DFT results

zinc-blende AlAs in F$\bar{4}$3m, ε_[001] = +0.5%, uniaxial
functional: r2SCAN
remark: doubtful
average electron effective mass: 0.32 m₀
experimental value: unstrained AlAs (zincblende, F-43m): electron mass 0.35 m_e (X minimum)

Ga$_2$AlPSb$_2$ in I$\bar{4}$m2
functional: rSCAN
average electron effective mass: 0.19 m₀

ScGaAlN3 in I4mm, +4.5% shear strain between [110] and [001]
functional: LDA
remark: doubtful
average electron effective mass: 0.24 m₀

Al$_3$P$_2$As in P3m1
functional: LDA
average electron effective mass: 0.32 m₀